Simulation summary

Q: What does rMGGAC give for Ge5Si [P3m1]?
A: The computed band gap is 1.05 eV.

Task: estimate the HSE result for MoGeSi [Cmmm].
Answer: computed band gap 0.00 eV

Task: estimate the HSE result for B2Al4P5As [P3m1] (+0.75% biaxial strain parallel to (0001)).
Answer: computed band gap 1.39 eV

Q: What does HSE give for La2CoRh2Ni [C2/m]?
A: The computed band gap is 0.00 eV.